Simulation summary

According to r2SCAN+rVV10, a B atom (in B2H5; bonded to 3 H and B, and to 3 W of the surface) of the adsorbed product of the step B2H6 → H* + B2H5* (B2H6 dissociates at its B-H bond) on clean W(110) surface (at a coverage of 0.88/nm²) (remark: the product may have lower forms) has a min. B-H bond distance of 1.29 Å, a largest bond length d(B–H) of 1.38 Å, a d_B-B of 1.80 Å, a shortest B–W bond length to the surface of 2.27 Å, a longest adsorbate–surface B–W bond of 2.48 Å and a perpendicular height above the outermost heavy atom of the adsorbate-free substrate of 1.7 Å.